Calculated properties

We ran DFT (r2SCAN) on an In atom (neighbours O at 2.04, 2.09, 2.11, 2.15 and 2.32 Å; nearest metal Zn at 3.16 Å; 5.11 Å from the defect) at an O vacancy (charge +1; the missing O was bonded to 3 In and 1 Zn; nearest metals Zn at 1.7 Å, In at 2.1 Å, In at 2.4 Å, In at 2.7 Å and In at 3.4 Å) in amorphous In-Ga-Zn-O (In:Ga:Zn = 3:1:2) (remark: a learned potential made the glass; it may ionize in a larger cell; this form is never the stable one in HSE06) and found that its local s spin magnetization inside the PAW sphere is 0.004 electrons, its p-electron spin moment of the atom within its PAW sphere is 0.001 electrons and its d spin density integrated over the atom's PAW sphere is 0.000 electrons.

When a Ga atom (neighbours O at 1.87, 1.90, 1.93, 1.96 and 1.99 Å; nearest metal Ga at 2.90 Å; 4.67 Å from the defect) at an O vacancy holding one H (charge 0; as H on metal; the missing O was bonded to 3 Ga; nearest metals Ga at 1.7 Å, Ga at 1.9 Å, Ga at 2.5 Å, Ga at 3.3 Å and Ga at 3.3 Å) in non-crystalline Ga₂O₃ is calculated with HSE06 on r2SCAN geometries (remark: a learned potential made the glass; this form is never the stable one in HSE06), the local s spin magnetization inside the PAW sphere is 0.005 electrons, the p-electron spin moment of the atom within its PAW sphere is 0.004 electrons and the d spin density integrated over the atom's PAW sphere is 0.001 electrons.

When an O atom (neighbours Zn at 1.99 Å (which has 4 O), Ga at 2.00 Å (4 O), Zn at 2.09 Å (4 O), In at 2.17 Å (4 O); 2.26 Å from the defect) at an O vacancy (charge +1; the missing O was bonded to 2 In and 1 Ga; nearest metals Ga at 1.8 Å, In at 2.2 Å, In at 2.2 Å, Ga at 3.3 Å and Ga at 3.5 Å) in amorphous In-Ga-Zn-O (In:Ga:Zn = 1:1:2) is calculated with HSE06 on r2SCAN geometries (remark: a learned potential made the glass; it may ionize in a larger cell; this form is never the stable one in HSE06), the local s spin magnetization inside the PAW sphere is 0.011 electrons and the p-electron spin moment of the atom within its PAW sphere is 0.046 electrons.

When an O atom (neighbours Zn at 1.97 Å (which has 3 O), Ga at 1.98 Å (5 O), Ga at 2.02 Å (5 O), In at 2.07 Å (5 O); 2.6 Å from the defect) at an O vacancy (charge +1; the missing O was bonded to 3 In and 1 Zn; nearest metals Zn at 1.8 Å, In at 2.2 Å, In at 2.4 Å, In at 2.5 Å and Zn at 3.0 Å) in non-crystalline InGaZnO₄ is calculated with HSE06 on r2SCAN geometries (remark: a learned potential made the glass; this form is never the stable one in HSE06), the local s spin magnetization inside the PAW sphere is 0.006 electrons and the p-electron spin moment of the atom within its PAW sphere is 0.036 electrons.

When an O atom (neighbours Ga at 1.84 Å (which has 3 O), Ga at 1.93 Å (5 O), Zn at 2.09 Å (4 O); 3.57 Å from the defect) at an O vacancy (charge +1; the missing O was bonded to 2 Ga and 2 Zn; nearest metals Ga at 2.2 Å, Ga at 2.3 Å, Zn at 2.4 Å, Zn at 2.6 Å and Ga at 3.5 Å) in amorphous Ga-Zn-O with Ga:Zn = 2:1 is calculated with LAK on r2SCAN geometries (remark: a learned potential made the glass; this form is never the stable one in HSE06), the local s spin magnetization inside the PAW sphere is 0.007 electrons and the p-electron spin moment of the atom within its PAW sphere is 0.104 electrons.

We ran LAK on r2SCAN geometries on a Zn atom (neighbours O at 1.94, 1.96 and 2.10 Å; nearest metal In at 2.94 Å; 4.8 Å from the defect) with the most spin in its sphere at an O vacancy holding one H (charge 0; as H on metal; the missing O was bonded to 1 In and 2 Zn; nearest metals Zn at 1.8 Å, In at 2.2 Å, Zn at 2.5 Å, Zn at 2.8 Å and Zn at 3.0 Å) in amorphous In-Ga-Zn-O (In:Ga:Zn = 1:3:6) (remark: a learned potential made the glass; it may ionize in a larger cell; this form is never the stable one in HSE06) and found that its local s spin magnetization inside the PAW sphere is 0.076 electrons, its p-electron spin moment of the atom within its PAW sphere is 0.056 electrons and its d spin density integrated over the atom's PAW sphere is -0.005 electrons.

We ran DFT (r2SCAN) on a Zn atom (neighbours O at 1.98, 2.02 and 2.05 Å; H at 1.89 Å; nearest metal Zn at 2.82 Å; 1.89 Å from the defect) at an O vacancy holding two H (charge +1; as two H on metals; the missing O was bonded to 4 Zn; nearest metals Zn at 1.8 Å, Zn at 1.9 Å, Zn at 1.9 Å, Zn at 2.1 Å and Ga at 3.5 Å) in amorphous In-Ga-Zn-O (In:Ga:Zn = 5:1:6) (remark: a learned potential made the glass; the structure isn't a minimum in HSE06; this form is never the stable one in HSE06) and found that its local s spin magnetization inside the PAW sphere is -0.002 electrons, its p-electron spin moment of the atom within its PAW sphere is 0.009 electrons and its d spin density integrated over the atom's PAW sphere is 0.018 electrons.

When a Ga atom (neighbours O at 1.83, 1.83 and 1.92 Å; nearest metal In at 3.05 Å; 1.63 Å from the defect) with the most spin in its sphere at an O vacancy (charge +1; the missing O was bonded to 2 In, 1 Ga and 1 Zn; nearest metals Ga at 1.6 Å, In at 2.2 Å, In at 2.3 Å, Zn at 2.6 Å and Ga at 3.2 Å) in amorphous In-Ga-Zn oxide (In:Ga:Zn = 3:1:1) is calculated with DFT (r2SCAN) (remark: a learned potential made the glass; the structure isn't a minimum in HSE06; it may ionize in a larger cell; this form is never the stable one in HSE06), the local s spin magnetization inside the PAW sphere is 0.110 electrons, the p-electron spin moment of the atom within its PAW sphere is 0.098 electrons and the d spin density integrated over the atom's PAW sphere is 0.003 electrons.

We ran LAK on r2SCAN geometries on a Ga atom (neighbours O at 1.85, 1.85, 1.86 and 1.87 Å; nearest metal Ga at 2.75 Å; 4.58 Å from the defect) at an O vacancy (charge +1; the missing O was bonded to 3 Ga; nearest metals Ga at 1.7 Å, Ga at 1.7 Å, Ga at 1.9 Å, Ga at 3.2 Å and Zn at 3.3 Å) in amorphous Ga-Zn oxide (Ga:Zn = 5:1) (remark: a learned potential made the glass; this form is never the stable one in HSE06) and found that its local s spin magnetization inside the PAW sphere is 0.004 electrons, its p-electron spin moment of the atom within its PAW sphere is 0.003 electrons and its d spin density integrated over the atom's PAW sphere is 0.000 electrons.

We ran DFT (r2SCAN) on a Ga atom (neighbours O at 1.85, 1.86 and 1.87 Å; nearest metal Zn at 2.56 Å; 2.63 Å from the defect) with the most spin in its sphere at an O vacancy holding one H (charge 0; as H on metal; the missing O was bonded to 1 Ga and 2 Zn; nearest metals Zn at 1.4 Å, Zn at 2.0 Å, Ga at 2.6 Å, Ga at 3.2 Å and Zn at 3.5 Å) in amorphous Ga-Zn-O with Ga:Zn = 1:2 (remark: a learned potential made the glass; this form is never the stable one in HSE06) and found that its local s spin magnetization inside the PAW sphere is 0.072 electrons, its p-electron spin moment of the atom within its PAW sphere is 0.091 electrons and its d spin density integrated over the atom's PAW sphere is 0.016 electrons.

We ran HSE06 on r2SCAN geometries on an O atom (neighbours Zn at 2.11 Å (which has 4 O), In at 2.17 Å (4 O), In at 2.31 Å (6 O), In at 2.35 Å (6 O), In at 2.54 Å (4 O); 2.87 Å from the defect) at an O vacancy (charge +1; the missing O was bonded to 4 In; nearest metals In at 1.9 Å, In at 2.0 Å, In at 2.5 Å, Zn at 2.9 Å and In at 3.0 Å) in amorphous In-Zn-O with In:Zn = 1:2 (remark: a learned potential made the glass; it may ionize in a larger cell; this form is never the stable one in HSE06) and found that its local s spin magnetization inside the PAW sphere is 0.011 electrons and its p-electron spin moment of the atom within its PAW sphere is 0.098 electrons.

When an In atom (neighbours O at 2.04, 2.08, 2.09, 2.22 and 2.29 Å; nearest metal Ga at 3.24 Å; 5.14 Å from the defect) at an O vacancy (charge +1; the missing O was bonded to 3 Ga; nearest metals Ga at 2.0 Å, Ga at 2.0 Å, Ga at 2.4 Å, In at 3.4 Å and Ga at 3.7 Å) in amorphous In-Ga-O with In:Ga = 1:1 is calculated with LAK on r2SCAN geometries (remark: a learned potential made the glass; it may ionize in a larger cell; this form is never the stable one in HSE06), the local s spin magnetization inside the PAW sphere is 0.010 electrons, the p-electron spin moment of the atom within its PAW sphere is 0.004 electrons and the d spin density integrated over the atom's PAW sphere is 0.001 electrons.